Within LDA, Cr3SnO8 in No. 12 is found to have a near-Fermi-level density of states (DOS, window half-width ≈ 0.4 eV) of 0.351 states/eV per atom and a maximum site-projected spin moment of 1.962 μ_B.
Within PBEsol, PdNiGeSi in No. 6 (P = 3 GPa) is found to have a near-Fermi-level density of states (DOS, window half-width ≈ 0.4 eV) of 0.274 states/eV per atom.
Within r²SCAN, WNbS4 in No. 164 (remark: doubtful) is found to have a near-Fermi-level density of states (DOS, window half-width ≈ 0.4 eV) of 0.334 states/eV per atom.
Within PBE, TiNbO4 in No. 29 (-2.4% biaxial strain parallel to (100)) (remark: doubtful) is found to have a near-Fermi-level density of states (DOS, window half-width ≈ 0.4 eV) of 0.512 states/eV per atom and a spin polarisation in the vicinity of the Fermi level of 38.08 %.
Within PBEsol, Zr7NiSi8 in No. 6 (using the Ti7NiSi8 cell parameters) is found to have a near-Fermi-level density of states (DOS, window half-width ≈ 0.4 eV) of 0.444 states/eV per atom.
Co3Te4 in Fd-3m (+3% biaxial strain in the (001) plane) was studied in PBE, where its near-Fermi-level density of states (DOS, window half-width ≈ 0.4 eV) equals 0.705 states/eV per atom, its maximum site-projected spin moment equals 0.000 μ_B, its mean in-plane stress (negative in compression) equals 3.502 GPa and its spin polarisation in the vicinity of the Fermi level equals -7.50 %.
B2NSb in No. 38 was studied in PBE+D3(BJ), where its near-Fermi-level density of states (DOS, window half-width ≈ 0.4 eV) equals 0.226 states/eV per atom.
Within PBEsol, RuMoWTiO8 in No. 6 is found to have a near-Fermi-level density of states (DOS, window half-width ≈ 0.4 eV) of 0.427 states/eV per atom and a spin polarisation in the vicinity of the Fermi level of 6.56 %.
Within PBE+D3(BJ), VSn3S6Se2 in No. 10 (-0.8% biaxial strain parallel to (001)) is found to have a near-Fermi-level density of states (DOS, window half-width ≈ 0.4 eV) of 0.336 states/eV per atom, a spin polarisation in the vicinity of the Fermi level of 50.69 %, a maximum site-projected spin moment of 0.862 μ_B, a strain energy per atom of 1.165 meV atom⁻¹ and a mean in-plane stress (negative in compression) of -1.081 GPa.
Nb4O5S5 in No. 2 was studied in PBEsol (remark: doubtful), where its near-Fermi-level density of states (DOS, window half-width ≈ 0.4 eV) equals 0.243 states/eV per atom.
Within GFN1-xTB (tight binding), NbSeS in No. 187 is found to have a near-Fermi-level density of states (DOS, window half-width ≈ 0.4 eV) of 1.031 states/eV per atom.
TaNb3Se8 in P2/m (+1.5% biaxial strain in the (100) plane, other dimensions held) was studied in PBEsol, where its near-Fermi-level density of states (DOS, window half-width ≈ 0.4 eV) equals 0.638 states/eV per atom, its strain energy per atom equals 4.967 meV atom⁻¹ and its mean in-plane stress (negative in compression) equals 2.610 GPa.
Within PBE, Hf3Ta3BC5 in No. 8 (+0.8% biaxial strain parallel to (001)) is found to have a near-Fermi-level density of states (DOS, window half-width ≈ 0.4 eV) of 0.265 states/eV per atom.
MoV3Se8 in No. 12 was studied in TPSS, where its near-Fermi-level density of states (DOS, window half-width ≈ 0.4 eV) equals 0.562 states/eV per atom, its spin polarisation in the vicinity of the Fermi level equals 37.53 % and its maximum site-projected spin moment equals 1.516 μ_B.
Zn2SnO4 in No. 55 (using the Cd2SnO4 cell parameters) was studied in RPBE (remark: doubtful), where its near-Fermi-level density of states (DOS, window half-width ≈ 0.4 eV) equals 0.043 states/eV per atom.
Within LDA, CoGa4 in No. 229 is found to have a near-Fermi-level density of states (DOS, window half-width ≈ 0.4 eV) of 0.702 states/eV per atom and a max. Γ phonon freq. (computed cell) of 326.8 cm-1.
PbGeSi in P3m1 was studied in PBEsol, where its near-Fermi-level density of states (DOS, window half-width ≈ 0.4 eV) equals 0.205 states/eV per atom.
Within LDA, NbZr2SiO8 in No. 82 (remark: doubtful) is found to have a near-Fermi-level density of states (DOS, window half-width ≈ 0.4 eV) of 0.314 states/eV per atom.
Within LDA, Fe2CoPt in Amm2 is found to have a near-Fermi-level density of states (DOS, window half-width ≈ 0.4 eV) of 1.192 states/eV per atom, a spin polarisation in the vicinity of the Fermi level of -32.94 % and a maximum site-projected spin moment of 2.639 μ_B.
Within PBE, TaW2MoS8 in No. 156 (remark: doubtful) is found to have a near-Fermi-level density of states (DOS, window half-width ≈ 0.4 eV) of 0.172 states/eV per atom.
Within LDA (VWN), NbW2MoSi8 in No. 10 (+1% biaxial strain parallel to (010)) is found to have a near-Fermi-level density of states (DOS, window half-width ≈ 0.4 eV) of 0.215 states/eV per atom.
WMoB4 in R-3m (-1.5% biaxial strain in the (10-10) plane) was studied in PBEsol, where its near-Fermi-level density of states (DOS, window half-width ≈ 0.4 eV) equals 0.271 states/eV per atom, its strain energy per atom equals 10.52 meV atom⁻¹ and its mean in-plane stress (negative in compression) equals -12.19 GPa.
Within PBE, Al6N5P in No. 156 (+2% biaxial strain parallel to (0001)) is found to have a near-Fermi-level density of states (DOS, window half-width ≈ 0.4 eV) of 0.045 states/eV per atom.
Al4B4N7As in No. 6 was studied in TPSS, where its near-Fermi-level density of states (DOS, window half-width ≈ 0.4 eV) equals 0.056 states/eV per atom.